r²SCAN predicts that a neutral $\mathrm{V_{As}}$ center (site 6 of 6) in InAl$_5$As$_6$ (P1, #1) (24-site supercell) (remark: doubtful) has a net spin magnetisation per cell of 0.442 μB and a largest local magnetic moment (spin contribution) of 0.049 μB.
GGA-PBE predicts that a neutral $\mathrm{V_{N}}$ center in willemite-II Si$_3$N$_4$ (I$\bar{4}$3d, #220) (28-site supercell) has a net spin magnetisation per cell of 1 μB and a largest local magnetic moment (spin contribution) of 0.266 μB.